* Sr2HfMnO6 (space group P4/mmm), +2.4% biaxial (001) strain at constant perpendicular cell length: PBEsol (remark: not the ground state) mean distance to the nearest neighbour 2.116 Å, shortest distance from Hf to its first shell of neighbours 2.042 Å, longest distance from Hf to its first shell of neighbours 2.064 Å
* 3R-MoSe2, -3% biaxial (0001) strain at constant perpendicular cell length: PBE+D3(BJ) mean distance to the nearest neighbour 2.508 Å, shortest distance from Se to its first shell of neighbours 2.507 Å, longest distance from Se to its first shell of neighbours 2.509 Å
* NbVN2 (space group Pmm2), -1.5% uniaxial strain along [100], other dimensions held: PBEsol mean distance to the nearest neighbour 2.092 Å, shortest distance from Nb to its first shell of neighbours 2.132 Å, longest distance from Nb to its first shell of neighbours 2.236 Å
* GaAl2N3 (space group Cm), -3.6% uniaxial deformation along [100], cell otherwise fixed: PBE mean distance to the nearest neighbour 1.889 Å, shortest distance from Al to its first shell of neighbours 1.872 Å, longest distance from Al to its first shell of neighbours 1.893 Å
* Cr3Si-type Nb3Sb, +1.6% uniaxial deformation along [001], cell otherwise fixed: PBE mean distance to the nearest neighbour 2.727 Å, shortest distance from Nb to its first shell of neighbours 2.634 Å, longest distance from Nb to its first shell of neighbours 3.274 Å
* ZnSiSb2 (space group R3m), constrained to the ZnSiBi2 lattice: PBE mean distance to the nearest neighbour 2.689 Å, mean distance from the Sb site to its 4 nearest neighbours 2.755 Å
* GeSi2N4 (space group P2_1/m), +1% uniaxial deformation along [001], cell otherwise fixed: PBE mean distance to the nearest neighbour 1.763 Å, shortest distance from N to its first shell of neighbours 1.745 Å, longest distance from N to its first shell of neighbours 1.870 Å
* Ti4PtPd3Si8 (space group Pm), shear strain of +1.2% between the [010] and [001] directions: PBE mean distance to the nearest neighbour 2.490 Å, shortest distance from Pt to its first shell of neighbours 2.439 Å, longest distance from Pt to its first shell of neighbours 2.706 Å
* Hf2Zr5N7 (space group C2/m), +2.4% biaxial strain in the (010) plane, other dimensions held: PBEsol mean distance to the nearest neighbour 2.279 Å, shortest distance from N to its first shell of neighbours 2.252 Å, longest distance from N to its first shell of neighbours 2.365 Å
* Ge4SSeTe2 (space group Pm), shear strain of +3.38% between the [100] and [010] directions: rev-vdW-DF2 mean distance to the nearest neighbour 2.622 Å, shortest distance from Ge to its first shell of neighbours 2.418 Å, longest distance from Ge to its first shell of neighbours 2.783 Å
* EuCo2Al9 (space group P6/mmm), +4.5% uniaxial deformation along [1-100], cell otherwise fixed: PBE mean distance to the nearest neighbour 2.539 Å, shortest distance from Eu to its first shell of neighbours 3.521 Å, longest distance from Eu to its first shell of neighbours 4.072 Å
* GeAs2S2Te2 (space group R3m), constrained to the GeSb2S2Te2 lattice: rVV10 mean distance to the nearest neighbour 2.787 Å, mean distance from the As site to its 6 nearest neighbours 2.957 Å